[PBE] monoclinic As2CaMg2 (space group C2/m, No. 12): mass density = 3.345 g cm⁻³, nearest-neighbor distance averaged over all atoms = 2.747 Å, mean interatomic distance between arsenic and its 4 nearest neighbouring atoms = 2.684 Å; vs measured: As2CaMg2 (Al2CaSi2 type, P-3m1): density = 3.4 g/cm³ (X-ray density)